DFT results

Formula, Symmetry, Case, Functional, Surface formation energy [J/m2]
HoCuS2, Pnma, (101) surface, r2SCAN, 0.56
cesium copper zirconium selenide CsCuZrSe3, #63, (0 0 1) facet, r2SCAN, 0.37
CuGa15Bi8P8, C2, (201) surface, r²SCAN+rVV10, 0.71
Pd7B3, P63mc, (11-21) surface, RPBE, 1.21
Y6GaTe3S2(1 0 -1) surface, #12, -, r²SCAN+rVV10, 0.76
HfTi2Ge, Cmcm, (010) surface, r2SCAN, 1.89
titanium tin oxide TiSnO4, #65, (1 1 0) facet, r²SCAN+U, 1.25
potassium sodium iron oxide K2NaFeO3, #67, (1 0 1) facet, r2SCAN, 0.67
intermetallic YZrRu2(1 0 3) surface, #123, -, r2SCAN, 2.10
Heusler AgAuZn2(3 3 1) surface, -, -, r2SCAN, 1.01
yttrium cobalt boride YCo3B2, #191, "(10-12) facet, nonmagnetic calculation", RPBE, 2.19
hexagonal Mn5Si3, P63/mcm, (10-10) surface, r2SCAN, 2.07